Computed values

TiO2 in the anatase structure, (101) epilayer with -1% biaxial strain, sp. gr. C2/m / r2SCAN+rVV10 (remark: not checked against measurements) / energy of the strained cell relative to the stress-free cell 6.3 meV per formula unit / in-plane stress (σxx + σyy)/2 (tensile positive) -3.0 GPa